[r²SCAN] hexagonal calcium zinc oxysulfide (P63mc): volumetric mass density = 3.69 g cm⁻³, energy relative to competing phases = 5 meV/atom, E_coh per atom = 4.43 eV atom⁻¹ [experiment: density = 3.66 g/cm³ (hexagonal, calculated from lattice parameters)]
[r²SCAN] cubic Y3ThZn4 (Im-3m): volumetric mass density = 6.84 g cm⁻³, E_coh per atom = 3.34 eV atom⁻¹, D(E_F) = 0.762 per eV per atom
[r2SCAN+rVV10] triclinic Tl2(C3H6)(B12H12) (P1): volumetric mass density = 3.03 g cm⁻³, energy relative to competing phases = 45 meV/atom, E_coh per atom = 4.33 eV atom⁻¹
[r2SCAN+rVV10] orthorhombic BaCu2P4 (Fddd): volumetric mass density = 4.97 g cm⁻³, energy relative to competing phases = -42 meV/atom, E_coh per atom = 4.12 eV atom⁻¹, D(E_F) = 0.11 per eV per atom
[r2SCAN+rVV10] KAlTe2 (C2/c): volumetric mass density = 3.80 g cm⁻³, energy relative to competing phases = 10 meV/atom, E_coh per atom = 3.36 eV atom⁻¹
[r²SCAN] TbPO4 (P21/c): volumetric mass density = 6.16 g cm⁻³, energy relative to competing phases = 30 meV/atom
[r2SCAN+rVV10] monoclinic AgSbI4 (C2/c): volumetric mass density = 5.50 g cm⁻³, energy relative to competing phases = 10 meV/atom, E_coh per atom = 2.29 eV atom⁻¹
[r²SCAN] ZrGeO4 (I41md): volumetric mass density = 5.67 g cm⁻³, energy relative to competing phases = 157 meV/atom, E_coh per atom = 6.13 eV atom⁻¹
[r2SCAN+rVV10] Tl3SbS3 (R3m), no spin: volumetric mass density = 7.13 g cm⁻³, E_coh per atom = 3.15 eV atom⁻¹
[r²SCAN] monoclinic Sr8Al12O21Te2 (Cm): volumetric mass density = 3.35 g cm⁻³, energy relative to competing phases = 53 meV/atom, E_coh per atom = 5.83 eV atom⁻¹
[r²SCAN] rhombohedral LiNbTeS (R3m): volumetric mass density = 5.59 g cm⁻³, energy relative to competing phases = 70 meV/atom, E_coh per atom = 4.39 eV atom⁻¹
[r²SCAN] orthorhombic Ba3Ir4 (Immm): volumetric mass density = 9.80 g cm⁻³, E_coh per atom = 5.18 eV atom⁻¹, D(E_F) = 0.58 per eV per atom
[GGA-PBEsol] tetragonal Ti4Pt3 (P4/mmm): volumetric mass density = 11.18 g cm⁻³, D(E_F) = 1.11 per eV per atom
[r²SCAN] monoclinic AlSn2TaO8 (P2): volumetric mass density = 7.24 g cm⁻³, energy relative to competing phases = 46 meV/atom, E_coh per atom = 5.89 eV atom⁻¹
[r2SCAN+rVV10] hexagonal BaAgSb (P63/mmc): volumetric mass density = 6.52 g cm⁻³, energy relative to competing phases = -107 meV/atom, E_coh per atom = 3.66 eV atom⁻¹
[r²SCAN] monoclinic RhSbAs (P21/c): volumetric mass density = 8.41 g cm⁻³, energy relative to competing phases = -24 meV/atom, E_coh per atom = 4.18 eV atom⁻¹ [experiment: density = 8.55 g/cm³ (arsenopyrite, 298 K)]
[r2SCAN+rVV10] monoclinic IrNbO2Cl4 (C2/m): volumetric mass density = 4.99 g cm⁻³, energy relative to competing phases = 213 meV/atom, E_coh per atom = 4.60 eV atom⁻¹
[r2SCAN+rVV10] trigonal Mg5Cd3Ta4O18 (P3): volumetric mass density = 7.08 g cm⁻³, E_coh per atom = 6.03 eV atom⁻¹
[r²SCAN] hexagonal RbMo3S3 (P63/m): volumetric mass density = 4.92 g cm⁻³, energy relative to competing phases = -44 meV/atom, E_coh per atom = 4.74 eV atom⁻¹
[r²SCAN] antifluorite Na2S (Fm-3m): volumetric mass density = 1.88 g cm⁻³, energy relative to competing phases = -602 meV/atom, E_coh per atom = 2.98 eV atom⁻¹ [experiment: density = 1.856 g/cm³ (cubic, 287 K), cohesive energy = 208 kcal/mol, or 3.01 eV per atom (298 K)]
[r2SCAN+U] rhombohedral HgMnF6 (R-3): volumetric mass density = 5.78 g cm⁻³, energy relative to competing phases = -85 meV/atom
[r2SCAN+rVV10] monoclinic RbBSe3 (P21/c): volumetric mass density = 4.19 g cm⁻³, energy relative to competing phases = -9 meV/atom, E_coh per atom = 3.71 eV atom⁻¹
[r2SCAN+rVV10] PdTe (R-3m): volumetric mass density = 8.21 g cm⁻³, energy relative to competing phases = 110 meV/atom, E_coh per atom = 3.74 eV atom⁻¹, D(E_F) = 0.56 per eV per atom [experiment: PdTe (P63/mmc): cohesive energy = 626 kJ/mol, or 3.24 eV per atom (heats of formation); PdTe (kotulskite, nickeline type, P63/mmc): density = 9.18 g/cm³]
[r²SCAN] NaOCN (R3m): volumetric mass density = 1.94 g cm⁻³, energy relative to competing phases = 22 meV/atom, E_coh per atom = 5.12 eV atom⁻¹ [experiment: density = 1.937 g/cm³ (F5_1 type)]
[r²SCAN] BaAuH (R-3m): volumetric mass density = 7.21 g cm⁻³, E_coh per atom = 3.24 eV atom⁻¹, D(E_F) = 0.057 per eV per atom
[GGA-PBEsol] HoCuSnCl6 (R3): volumetric mass density = 3.84 g cm⁻³
[r²SCAN] CsTl(NO3)2 (R3m): volumetric mass density = 4.09 g cm⁻³, energy relative to competing phases = 17 meV/atom, E_coh per atom = 3.75 eV atom⁻¹
[r²SCAN] orthorhombic LiPd (Cmcm): volumetric mass density = 6.63 g cm⁻³, energy relative to competing phases = 141 meV/atom, E_coh per atom = 3.11 eV atom⁻¹, D(E_F) = 0.26 per eV per atom
[r2SCAN+rVV10] MgGa2Br8 (C2/m): volumetric mass density = 3.96 g cm⁻³, energy relative to competing phases = 7 meV/atom, E_coh per atom = 2.93 eV atom⁻¹
[r²SCAN] rhombohedral CsTlO2 (R-3m): volumetric mass density = 8.37 g cm⁻³, energy relative to competing phases = 26 meV/atom, E_coh per atom = 3.16 eV atom⁻¹
[r²SCAN] cubic SrRhAs (P213): volumetric mass density = 6.33 g cm⁻³, energy relative to competing phases = -48 meV/atom, E_coh per atom = 4.37 eV atom⁻¹, D(E_F) = 0.23 per eV per atom
[r2SCAN+rVV10] monoclinic RbB2F7 (P2/c): volumetric mass density = 2.63 g cm⁻³, energy relative to competing phases = 16 meV/atom, E_coh per atom = 5.13 eV atom⁻¹